With DFT (r2SCAN), we obtain for ZrRuSi (space group P-62m) a resistivity times mean free path along worst axis of 42.5 ×10⁻¹⁶ Ω m².